DFT results

Within LDA, ordered Hf0.25Ti0.75Si in Pm is found to have a N(E) within ~0.4 eV of E_F of 0.385 states/eV per atom. The point defect Vac_S[0] in TaWSSe3 in P3m1 (24-atom simulation cell) was studied in rev-vdW-DF2 (remark: doubtful), where its N(E) within ~0.4 eV of E_F equals 0.256 states/eV per atom. Fe3Co in P4/mmm was studied in r2SCAN+rVV10, where its N(E) within ~0.4 eV of E_F equals 0.441 states/eV per atom, its near-E_F spin polarization equals -39.29 % and its largest local spin magnetic moment μ_spin equals 2.808 μ_B. Si substituting for In (site 3 of 3) in In5P3Bi2 in I-4m2 (20% Si) was studied in TPSS, where its N(E) within ~0.4 eV of E_F equals 0.129 states/eV per atom. The point defect Sb_Sn (site 2 of 2) in PdAuSn8 in C2 (1 in every 24 substituted) was studied in GGA-PBE, where its N(E) within ~0.4 eV of E_F equals 0.401 states/eV per atom. Ta2WMoAl12 in Pmmm was studied in LAK (remark: doubtful), where its N(E) within ~0.4 eV of E_F equals 0.337 states/eV per atom. Nb substituting for Ta in TaTi3Si4 in Pmmm (1 in 4) was studied in r²SCAN, where its N(E) within ~0.4 eV of E_F equals 0.547 states/eV per atom. Within GGA-PBEsol, the point defect Sb_In[0] in InAuSb2 in P3m1 (36-atom simulation cell) is found to have a N(E) within ~0.4 eV of E_F of 0.498 states/eV per atom. Within LAK, B substituting for C (site 1 of 2) in Pb4C3Ge in P-4m2 (16.7% B) (remark: doubtful: the average over energy may be far from the value at the Fermi level itself, and can even change the other way) is found to have a N(E) within ~0.4 eV of E_F of 0.144 states/eV per atom. Within GGA-PBE, the point defect S_Mo[0] in MoVS3Te in P3m1 (24-atom simulation cell) is found to have a N(E) within ~0.4 eV of E_F of 0.427 states/eV per atom, a near-E_F spin polarization of -24.95 %, a total magnetization of the cell of 2.455 μ_B and a largest local spin magnetic moment μ_spin of 0.613 μ_B. Within revTPSS, Sr4Pt3AuAs4 in Pmm2 (remark: doubtful) is found to have a N(E) within ~0.4 eV of E_F of 0.413 states/eV per atom. The point defect Pt_Co in B2 CoSi (doped with 6.25% platinum) was studied in GGA-PBEsol, where its N(E) within ~0.4 eV of E_F equals 0.725 states/eV per atom, its near-E_F spin polarization equals -31.54 %, its total magnetization of the cell equals 6.38 μ_B and its largest local spin magnetic moment μ_spin equals 0.459 μ_B. Within r²SCAN, the point defect Ti_W in epsilon-W2C (doped with 5.56% titanium) is found to have a N(E) within ~0.4 eV of E_F of 0.483 states/eV per atom. Within optB88-vdW, ordered Hf0.4Zr0.6N in R-3m is found to have a N(E) within ~0.4 eV of E_F of 0.325 states/eV per atom. The point defect Bi_Se in WVS2Se2 in P-6m2 (1 in every 8 substituted) was studied in PBE+D3(BJ), where its N(E) within ~0.4 eV of E_F equals 0.377 states/eV per atom, its near-E_F spin polarization equals -2.65 % and its largest local spin magnetic moment μ_spin equals 0.183 μ_B. A neutral C interstitial in rock-salt ZrN in Fm-3m (32-atom cell) was studied in GGA-PBE, where its N(E) within ~0.4 eV of E_F equals 0.301 states/eV per atom. ordered Hf0.6Zr0.4N in Immm was studied in GGA-PBEsol, where its N(E) within ~0.4 eV of E_F equals 0.305 states/eV per atom. Within MS2, BaTi2As2O in P4/mmm is found to have a N(E) within ~0.4 eV of E_F of 0.516 states/eV per atom. Within GGA-PBE, the point defect Vac_Zr[0] in alpha-Zr in P6_3/mmc (36-atom simulation cell) is found to have a N(E) within ~0.4 eV of E_F of 1.085 states/eV per atom. Within r²SCAN, Re2C in P63/mmc is found to have a N(E) within ~0.4 eV of E_F of 0.247 states/eV per atom. Within GGA-PBE, the point defect S_N (site 1 of 2) in Sc5N4P in R-3m (1 in every 16 substituted) is found to have a N(E) within ~0.4 eV of E_F of 0.176 states/eV per atom. The point defect Hf_Ta[0] (site 3 of 3) in Hf2Ta3NbC6 in Pm (24-atom simulation cell) was studied in GGA-PBEsol, where its N(E) within ~0.4 eV of E_F equals 0.269 states/eV per atom. Within r²SCAN, the point defect Bi_Sn (site 4 of 5) in ordered Si0.5Sn0.5 in R3m (doped with 5% bismuth) (remark: doubtful) is found to have a N(E) within ~0.4 eV of E_F of 0.135 states/eV per atom. Within LDA, Nb substituting for Ti in rock-salt TiN in Fm-3m (1 in 16) is found to have a N(E) within ~0.4 eV of E_F of 0.409 states/eV per atom.